Computed values

At the r2SCAN level, the Pb₂UTeO₈(001) surface (P2₁/c) (terminated by O over Pb) shows an outward shift δz of outer O atoms with respect to mid-slab of -0.07 Å.
At the r2SCAN level, the Gd₂Au₅Al₁₀Si₂(105) surface (I4/mmm) (terminated by Gd over Al) shows an outward shift δz of outer Gd atoms with respect to mid-slab of -0.43 Å.
At the r2SCAN level, the (110) surface of Fe2VGa (Fm-3m) (ending in Fe2VGa over Fe2VGa) shows an outward shift δz of outer V atoms with respect to mid-slab of -0.19 Å, an outward shift δz of outer Ga atoms with respect to mid-slab of 0.07 Å and an outward shift δz of outer Fe atoms with respect to mid-slab of 0.04 Å.
According to r2SCAN, the Mn₃CrS₆(0001) surface (R-3) (terminated by half a plane of Cr over 3 S) has an outward shift δz of outer Cr atoms with respect to mid-slab of -0.35 Å.
At the r2SCAN level, the (110) surface of Al4CO4 (Cmc21) (ending in Al over Al and CO2) shows an outward shift δz of outer Al atoms with respect to mid-slab of -0.38 Å.
According to r2SCAN+U, the Fe₁₀O₁₁(100) surface (P-1) (terminated by O over Fe and FeO) has an outward shift δz of outer O atoms with respect to mid-slab of -0.09 Å.
At the r2SCAN level, the Sr₂DyRuO₆(10-1) surface (P2₁/c) (terminated by O over O and O) shows an outward shift δz of outer O atoms with respect to mid-slab of -0.34 Å.
At the r2SCAN level, the Sr₂CaBN₃(100) surface (P4/mmm) (terminated by half a plane of Sr₂N over CaBN₂) (remark: The ionisation energy lies outside the usual range, so it may be wrong) shows an outward shift δz of outer Sr atoms with respect to mid-slab of -0.12 Å and an outward shift δz of outer N atoms with respect to mid-slab of -0.53 Å.
At the r2SCAN level, the (101) surface of LiScF4 (I41/a) (ending in F over F, Li and F) shows an outward shift δz of outer F atoms with respect to mid-slab of -0.97 Å.
According to r2SCAN, the L12 Ni₃In(111) surface (terminated by Ni₃In over Ni₃In) has an outward shift δz of outer Ni atoms with respect to mid-slab of -0.14 Å and an outward shift δz of outer In atoms with respect to mid-slab of 0.25 Å.
According to r2SCAN+U, the Ca₂ScMoO₆(010) surface (P2₁/c) (terminated by O over O and Ca) has an outward shift δz of outer O atoms with respect to mid-slab of -0.26 Å.
At the r2SCAN level, the La₃Pd₄Si₄(010) surface (Immm) (terminated by La₃Pd₄Si₄ over La₃Pd₄Si₄) shows an outward shift δz of outer Pd atoms with respect to mid-slab of -0.22 Å.